DFT results

Ga_Se in free-standing monolayer 2H-WSe2 / DFT-HSE06 (remark: such sites, shapes and spins missed their lab check) / d(Ga–W) to the nearest neighbour at q = -1 2.49 Å / QB(Ga) at q = -1 0.24 e / M_tot (spin only, q = -2) 1 μB / d(Ga–W) to the nearest neighbour at q = -2 2.61 Å / QB(Ga) at q = -2 0.10 e